According to BEEF-vdW, tetragonal BiInO2S (space group No. 99) has a modulus of rigidity (Hill average) of 20.72 GPa, a polycrystalline Young's modulus (Hill) of 57.16 GPa, an elastic stiffness c11 of 134.5 GPa, an elastic stiffness c12 of 76.22 GPa and an elastic stiffness c13 of 45.08 GPa.